With r2SCAN+rVV10, we obtain for AsGa3Te3 (No. 8) a net magnetic moment of 0.00 μB/atom.